[B3LYP-D4/C-PCM] second saddle point along the reaction path for W–O bond rupture by NH3 in water-solvated WO2(OH)-OWO2OH (cluster model for WO3), 3 further explicit waters, etchant at 1 mol/L, a path on which the metal first binds the new group; at this point: W-O breaks: W–O distance to the leaving group = 2.925 Å, magnitude of the unstable-mode frequency = 57 cm-1
[B3LYP-D4/C-PCM] 1st intermediate of W-O cleavage by aq. HF2⁻ (WO2(OH)-OWO2OH, cluster model for WO3), 6 further explicit waters, etchant at 1 mol/L, a path on which the metal first binds the new group; at this point: with the bond whole and a new group other than water on the metal: W–O distance to the leaving group = 1.871 Å, new W–F bond length = 1.939 Å, angle of the new bond relative to the bond to the leaving group = 152 degrees